DFT results

With transition-state theory on optB88-vdW//r2SCAN+rVV10 (no better than guessing on published processes), we obtain for the initial uptake of HfCl4 after the inhibitor pyridine (100 Pa; a layer with a one-molecule gap in each cell wherever it stays) on uncovered Cu(111) compared with hydroxyl-covered monoclinic ZrO2(-111), bridging OH density 4.5 nm⁻² (precursor pressure at the surface 10 Pa) (remark: r2SCAN+rVV10 missed its lab check on sticking probabilities; first steps on ideal surfaces, not a film's selectivity; the limits are for a further step that takes 1 s or no time; this approach missed its lab check on selectivity; uptake on Cu(111) is rough; uptake on ZrO2 may be too high) a lower limit of the common logarithm of the Cu(111)-to-ZrO2 uptake-rate ratio at 150 °C of -8.1, a lower limit of the common logarithm of the Cu(111)-to-ZrO2 uptake-rate ratio at 250 °C of -9.6, a lower limit of the common logarithm of the Cu(111)-to-ZrO2 uptake-rate ratio at 350 °C of -10.6, an upper limit of log10(R_Cu(111)/R_ZrO2) for uptake at 150 °C of 0.0, an upper limit of log10(R_Cu(111)/R_ZrO2) for uptake at 250 °C of 0.0 and an upper limit of log10(R_Cu(111)/R_ZrO2) for uptake at 350 °C of 0.0.